Simulation summary

* trigonal Te (P3221), +1.6% uniaxial strain along [11-20], other dimensions held: PBEsol strain-induced change in total energy 0.922 meV atom⁻¹, σ (uniaxial, tension positive) 0.780 GPa
* ordered Sn0.5Ge1.5Pb (I-4m2), +1.5% biaxial strain in the (001) plane: PET-MAD-S 1.6 (machine-learned potential) strain-induced change in total energy 2.506 meV atom⁻¹, average in-plane normal stress (+ tensile, − compressive) 0.872 GPa